[Stillinger-Weber (force field)] ordered Cd0.8Hg0.2S (P3m1, trigonal), +1.6% uniaxial deformation along [0001], cell otherwise fixed: E_strain = 2.351 meV/atom, uniaxial tensile stress (negative in compression) = 1.876 GPa
[DFT-PBEsol] C3Si2 (R3m, rhombohedral), under biaxial strain of +0.5% in the (0001) plane: E_strain = 0.857 meV/atom, average of the two in-plane principal stresses (tension taken as positive) = 2.827 GPa
[DFT-PBEsol] ordered SrHf0.5Ti0.5O3 (I4/m, tetragonal), +2.4% biaxial strain parallel to (110), zero out-of-plane strain (remark: doubtful): E_strain = 18.04 meV/atom
[MACE-MPA-0 (machine-learned potential)] YIn2Ga9N12 (P1, triclinic), under biaxial strain of -3% in the (010) plane: E_strain = 19.68 meV/atom, average of the two in-plane principal stresses (tension taken as positive) = -8.452 GPa
[DFT (LDA)] CaPbTi2O6 (P4mm), +1.2% uniaxial strain along [110]: E_strain = 1.282 meV/atom, uniaxial tensile stress (negative in compression) = 2.996 GPa
[PBE+D2] ZnSiN2 (R3m, rhombohedral), under biaxial strain of +1.6% in the (0001) plane: E_strain = 5.943 meV/atom, average of the two in-plane principal stresses (tension taken as positive) = 6.086 GPa
[MACE-MPA-0+D3(BJ) (machine-learned potential)] beta-InSe (P63/mmc), +1.5% biaxial strain in the (0001) plane, other dimensions held: E_strain = 3.792 meV/atom, average of the two in-plane principal stresses (tension taken as positive) = 1.279 GPa
[MEAM (force field)] MnFeNi2 (Imm2, orthorhombic), under biaxial strain of +1.5% in the (001) plane: E_strain = 3.177 meV/atom, average of the two in-plane principal stresses (tension taken as positive) = 2.815 GPa
[DFT (LDA)] CsCdI2Br (Pmmm, orthorhombic), +2.4% uniaxial deformation along [010], cell otherwise fixed: E_strain = 3.600 meV/atom, uniaxial tensile stress (negative in compression) = 1.260 GPa
[DFT-PBE] TaN (I4_1md, tetragonal), under biaxial strain of -0.5% in the (110) plane: E_strain = 1.256 meV/atom, average of the two in-plane principal stresses (tension taken as positive) = -3.738 GPa
[PET-MAD-S 1.6 (machine-learned potential)] K3ZnH5 (I4/mcm), +1.5% biaxial strain in the (001) plane, other dimensions held: E_strain = 0.922 meV/atom, average of the two in-plane principal stresses (tension taken as positive) = 0.557 GPa
[DFT-PBE] δ-MoN (P6_3mc, hexagonal), under biaxial strain of +2% in the (0001) plane: E_strain = 13.88 meV/atom, average of the two in-plane principal stresses (tension taken as positive) = 10.68 GPa